We ran rev-vdW-DF2 on the surface reaction cyclo[CH(SiH3)CHCHCHCH](ads) → cyclo[CH(SiH2)CHCHCHCH](ads) + H(ads) on CoSi2(110) with mixed Co/Si termination (remark: not checked against measurements) and found that its reaction energy for separately adsorbed reactants and products is -0.67 eV. When the reaction CH3* + H* → CH2* + H2(g) (elimination from an adsorbed fragment; the group's H leaves with the other site's H) at two neighbouring top atoms (C-CH3 and C-H) on (000-1)-oriented 4H-SiC with an otherwise H-saturated surface (0.98 nm² supercell) is calculated with r2SCAN+rVV10 (remark: its k-points omit Γ, so the gap may be too wide), the theoretical E_LUMO − E_HOMO of the thin slab before the step (surface states counted) is 3.23 eV, the theoretical transition-state bandgap of the thin slab with surface states included is 1.02 eV and the theoretical post-reaction bandgap of the thin slab with surface states included and any volatile product desorbed is 0.96 eV. We ran HSE06 on H interstitial near the amorphous HfO2/amorphous InGaZnO4 interface (depth of 5.2 Å in amorphous HfO2 from interface 1, 1 O neighbor(s) in charge state +1, 2 Hf neighbor(s) in charge state -1) (remark: one site in one model; one charge is only metastable; not converged with the cell's size; this method missed its lab check) and found that its (+1/-1) charge transition level above the a-InGaZnO4 VBM is 4.19 eV, its depth of the (+1/-1) defect level below the conduction band edge of amorphous InGaZnO4 is -1.57 eV, its (+1/-1) charge transition level above the a-HfO2 VBM is 3.79 eV and its depth of the (+1/-1) defect level below the conduction band edge of amorphous HfO2 is 1.76 eV. When the gas-phase dissociation Ru(allyl)2 → Ru(allyl) + allyl is calculated with CCSD(T)//ωB97X-D3(BJ) (remark: not checked against measurements; a ground state's spin is unsure), the 0 K bond dissociation energy is 3.38 eV. When the Sc adatom on Al-terminated L12 Al3Sc(110) (ideal cut, lowest-energy termination) is calculated with RPBE (remark: not checked against measurements; its lowest form is Sc on Al's site plus Al adatom; uses lower magnetic states in which it wasn't relaxed), the 300 °C effective formation energy referred to the bulk crystal at stoichiometry is 0.68 eV. When the reaction Rh(C2H4)2(Cp)* → Rh(C2H4)(Cp)* + C2H4* on Rh(111) precovered with 3.8 NH per nm² (surface cell area 1.57 nm²) is calculated with rev-vdW-DF2 (remark: this method missed its lab check on clean surfaces' barriers; any barrier to entering the layer is left out; only an estimate, as no saddle converged), the transition-state energy referenced to the vapor-phase reactant is 0.23 eV. When O-deficient orthorhombic Pca2_1 HfO2 with uncompensated vacancies on 4.69% of the O sites (polar–spacer layer exchange pathway, uniform ferroelectric switching in a Hf32O61 supercell at zero stress) is calculated with HSE06 on r2SCAN+rVV10 geometries, the theoretical band gap Eg (at the transition state) is 1.96 eV. We ran rev-vdW-DF2 on r2SCAN+rVV10 geometries on the reaction Si-H + HCl → Si-Cl + H2 of one molecule with one Si-H bond in amorphous SiC:H dielectric whose H atomic fraction is 42% (represented by Si40C44H60) (for a single 1.48 Å bond judged typical, the attacked silicon binding hydrogen at 1.48 Å and three carbon atoms at 1.92, 1.93 and 2.03 Å, the leaving hydrogen binding 1 Si) (remark: barely checked against measurements; the glass is a bond-switching model; probably about 0.2 eV too low, to judge by coupled cluster on molecules) and found that its ETS (vs. free gas + empty glass) is 1.68 eV and its ETS − E(lowest state of the molecule beside the bond) is 1.34 eV. We ran r²SCAN on Os (P63/mmc) (r2SCAN structure) and found that its resistivity–mean free path product for transport along a, constant-λ approximation is 6.52 ×10⁻¹⁶ Ω m², its ρλ along the c axis at constant λ is 4.35 ×10⁻¹⁶ Ω m² and its ratio λ/⟨σ⟩ of mean free path to direction-averaged conductivity (constant λ) is 5.59 ×10⁻¹⁶ Ω m². When the gas-phase reaction Hf(CH3O)(MeCp)2(CH3) + cyclo[OSiH2OSiH2] → Hf(OSiH2OSiH2OCH3)(MeCp)2(CH3) (second reactant: a molecular model of a siloxane ring of two Si; surface modeled: silica) is calculated with ωB97X-D3(BJ), the Hf–O distance in the product (broken bond) is 4.16 Å, the MBO(Hf···O) for the cleaved bond in the product is 0.00, the Hf-O distance in the product (new bond) is 1.99 Å, the Mayer bond index for the Hf-O bond formed in the product is 0.88, the Si-O distance in the product (new bond) is 1.65 Å and the Mayer bond index for the Si-O bond formed in the product is 1.14. We ran PBE0-D3(BJ)//ωB97X-D3(BJ) on the ionizing electron–TaCl(OH) collision in the gas phase that yields the TaCl cation, a neutral OH fragment and 2 free electrons (remark: not checked against measurements; a ground state's spin is unsure) and found that its thermochemical threshold at 0 K is 12.98 eV. When brittle cleavage parallel to the (111) crystallographic plane of ZrC (Fm-3m, #225) (cleavage between adjacent Zr and C planes spaced 1.36 Å apart) is calculated with r²SCAN (remark: the electronic state may change as the cut opens; r2SCAN probably overstates the clean faces' magnetism), the max. atomic magnetic moment (rigid opening displacement δ = 1.05 Å) is 0.37 μB, the max. atomic magnetic moment (rigid opening displacement δ = 1.4 Å) is 0.58 μB, the max. atomic magnetic moment (rigid opening displacement δ = 1.9 Å) is 0.16 μB, the max. atomic magnetic moment (rigid opening displacement δ = 2.6 Å) is 0.91 μB, the max. atomic magnetic moment (rigid opening displacement δ = 3.6 Å) is 0.54 μB and the max. atomic magnetic moment (rigid cleavage, fully separated) is 0.52 μB. We ran r2SCAN + a Boltzmann size-effect model on CaCu5 (P6/mmm, #191) (no grain boundaries, completely diffuse surface scattering, orientation average) (remark: not checked against measurements; its bulk resistivity comes from a calculation that missed its lab check) and found that its thin-film resistivity at 295 K and 5 nm thickness is 16.2 μΩ·cm, its thin-film resistivity at 295 K and 10 nm thickness is 11.4 μΩ·cm, its thin-film resistivity at 295 K and 20 nm thickness is 8.73 μΩ·cm and its thin-film resistivity at 295 K and 50 nm thickness is 7.05 μΩ·cm. We ran LAK on r2SCAN geometries on an O vacancy holding one H (charge 0; as H on metal; the missing O was bonded to 3 In; nearest metals In at 1.9 Å, In at 2.1 Å, Ga at 3.2 Å, In at 3.3 Å and In at 3.5 Å) in amorphous In-Ga-O with In:Ga = 1:1 (remark: not checked against measurements; a learned potential made the glass; it may ionize in a larger cell; this form is never the stable one in HSE06) and found that its overall ESR hyperfine broadening from In, Ga and H nuclei (standard deviation σ) is 824.3 mT, its overall ESR hyperfine broadening from In, Ga and H nuclei (standard deviation σ, single dominant nucleus excluded) is 16.3 mT and its participation ratio (PR) of the spin density as a fraction of a roughly 180-atom cell is 0.024. We ran harmonic transition-state theory on r2SCAN+rVV10//rev-vdW-DF2 on the reaction MoCpN* → MoN* + (Cp)* on Mo(111) (remark: the same calculation in rev-vdW-DF2 missed its lab check on barriers; DFT didn't follow the whole path) and found that its log₁₀ of the forward rate constant kf (s⁻¹) at 200 °C is 2.1, its log₁₀ of the forward rate constant kf (s⁻¹) at 300 °C is 4.0, its log₁₀ of the forward rate constant kf (s⁻¹) at 400 °C is 5.3 and its log10 of the reverse reaction rate per site in s⁻¹ at unit coverages and 300 °C is 7.9. We ran HSE06-D3(BJ)//r2SCAN+rVV10 on the reaction phenol → OPh* + H* (by O-H scission, opening one of the surface's Si-O bonds) on methylated a-SiO2 representing SiOCH, with surface densities of 2.8 nm⁻² for Si-CH3 and 1.4 nm⁻² for OH (1.45 nm² supercell) (remark: not checked against measurements; one patch of a glass that a learned potential made; the slab may have a lower form) and found that its reaction energy from the separated reactants to the adsorbed products is -0.91 eV. We ran ωB97M-V/SMD//B3LYP-D4 on the first transition state in the aqueous cleavage of the Si-N bond of Si(NH2)3-NHSi(NH2)3 (a cluster model of silicon nitride) by acid hydrolysis with H3O⁺ (3 further explicit waters, etchant at 1 mol/L, associative path; at this point: Si-O forms) and found that its Wiberg bond index of the Si–N bond to the leaving group is 0.80, its central Si atomic charge (IAO) is 1.74 e, its q_IAO(leaving N) is -1.20 e and its Wiberg bond index of the forming Si–O bond is 0.20. When Hf on W's site beside a vacancy of S in free-standing monolayer 2H-WS2 is calculated with rev-vdW-DF2 (remark: not checked against measurements), the binding energy (energy released on pairing) for neutral pair from neutral constituents is 0.08 eV. We ran transition-state theory on rev-vdW-DF2//r2SCAN+rVV10 (no better than guessing on published processes) on the initial uptake of HfCl4 with no inhibitor on Si(100)-(2×1), with one OH and one H on each dimer, and every OH on the same side of the row versus amorphous SiO2 with 4.1 OH per nm² (at 10 Pa precursor) (remark: this method missed its lab check on sticking probabilities; first steps on ideal surfaces, not a film's selectivity; one patch of a glass that a learned potential made; the slab has a lower form; this approach missed its lab check on selectivity) and found that its log10 of the uptake rate on hydroxylated Si over that on SiO2 (150 °C) is -0.2, its log10 of the uptake rate on hydroxylated Si over that on SiO2 (250 °C) is -0.4 and its log10 of the uptake rate on hydroxylated Si over that on SiO2 (350 °C) is -0.5. When the dissociation of gas-phase MoBr5⁺ into MoBr4⁺ and Br is calculated with ωB97M-V//ωB97X-D3(BJ) (remark: not checked against measurements; unsure, as CCSD(T) disagrees; a ground state's spin is unsure), the fragmentation energy at 0 K is 0.49 eV. We ran a collision-limit estimate on ωB97M-V//PBE0-D3(BJ) on the gas-phase reaction GeCl3(OSiH3) → GeCl2(OSiH3) + Cl (remark: not checked against measurements) and found that its log₁₀ of the upper-bound high-pressure-limit rate coefficient in s⁻¹ at 200 °C is -24.7, its log₁₀ of the upper-bound high-pressure-limit rate coefficient in s⁻¹ at 300 °C is -17.5 and its log₁₀ of the upper-bound high-pressure-limit rate coefficient in s⁻¹ at 400 °C is -12.4. When the first transition state for Ga–As bond cleavage in Ga(OH)2(H2O)-AsH2 (GaAs cluster model) by H2SO4 in water (3 further explicit waters, etchant at 1 mol/L, its parts already together, a path on which the metal first binds the new group; at this point: H transfer) is calculated with ωB97M-V/SMD//B3LYP-D4, the Wiberg bond index of the Ga–As bond to the leaving group is 0.82, the central Ga atomic charge (IAO) is 1.13 e and the q_IAO(leaving As) is 0.14 e. We ran r2SCAN with HSE06 band edges on Cu_i in ferroelectric LiNbO3 (R3c, #161) (remark: a lower state may be missing; the carriers may be the host's own; a charge may not be stable; a further charge may be stable) and found that its max. stable charge state q is 5 e. We ran r2SCAN with semicore states on an O atom (bonded to 1 In, 1 Ga and 1 Zn at 1.83 to 2.13 Å) in In-Ga-Zn oxide (amorphous, 1:1:2 metal atomic ratio) (sample 5, generated by quenching, no defect introduced) (remark: such values missed their lab check; a learned potential made the glass) and found that its electric quadrupole coupling constant C_Q of the O-17 nucleus is 5.37 MHz. We ran PBEsol ΔSCF on r2SCAN+rVV10 geometries on an F atom (bonded to W; F-W 1.83 Å; one of 2 alike) of intact adsorbed WF6 on pristine NiSi(010) in the Pnma setting with b as the smallest lattice parameter (adsorbate coverage of 0.89 per nm²) (remark: not checked against measurements; the thin slab distorts; the surface is metastable, as it has a lower form; partly dissociated, with a bond stretched by over 18%; at best metastable, as a reacted form is lower) and found that its BE(F 1s) + Φ(adsorbate-free surface) − BE(F 1s, F bonded to W in WF6 gas) is -3.44 eV. We ran PBEsol on Ag_Ti in rock-salt TiC (remark: not checked against measurements) and found that its elastic dipole P, with Pij = P δij (positive for expansion of the host) is 5.3 eV. We ran a collision-limit estimate on r2SCAN-D4//PBE0-D3(BJ) on the gas-phase reaction ReH(CO)5 → ReH(CO)4 + CO (remark: not checked against measurements) and found that its log₁₀ of the upper-bound high-pressure-limit rate coefficient in s⁻¹ at 200 °C is -4.2, its log₁₀ of the upper-bound high-pressure-limit rate coefficient in s⁻¹ at 300 °C is -0.2 and its log₁₀ of the upper-bound high-pressure-limit rate coefficient in s⁻¹ at 400 °C is 2.7. When the reaction Si-F + H2 → Si-H + HF of one molecule with one Si-F bond in fluorosilicate glass (SiOF) with 7% F (modelled as Si36F8O68) (at one 1.58 Å bond picked as typical, with the attacked Si bonded to F at 1.58, O at 1.61, O at 1.61 and O at 1.61 Å, and the leaving F to 1 Si) is calculated with transition-state theory on r2SCAN+rVV10 (remark: not checked against measurements; the glass is a bond-switching model; may be several orders of magnitude too high; no tunnelling or back reaction), the log10 of the rate constant in s⁻¹ from the pre-reaction complex at 25 °C is -35.7 and the log10 per-bond rate (s⁻¹, equilibrated with 1 bar of gas, 25 °C) is -37.7. When gaseous Fe(CO)(NO)⁺ (triplet, cation of: carbonyl(nitrosyl)iron) is calculated with r2SCAN-D4//ωB97X-D3(BJ) (remark: a ground state's spin is unsure), the relative electronic energy of the quintet state (triplet = 0) is 0.51 eV. When an O atom (bonded to 1 Ga and 2 Zn at 1.86 to 1.93 Å) in amorphous Ga-Zn oxide (Ga:Zn = 1:2) (defect-free, quenched sample 2) is calculated with r²SCAN (remark: such values missed their lab check; a learned potential made the glass), the electric quadrupole coupling constant C_Q of the O-17 nucleus is 3.76 MHz and the η (EFG) is 0.58. When HCHO(ads) → CH2(ads) + O(ads) on IrAl(110) with mixed Al/Ir termination is calculated with optB88-vdW//rev-vdW-DF2 (remark: the same calculation in rev-vdW-DF2 missed its lab check), the forward activation barrier from the adsorbed reactant is 0.40 eV and the transition-state energy referenced to the vapor-phase reactant is -0.94 eV. We ran r2SCAN-D4//ωB97X-D3(BJ) on the gas-phase dissociation SnMe2(SiH3) → SnMe2 + SiH3 (remark: not checked against measurements) and found that its 0 K bond dissociation energy is 1.65 eV.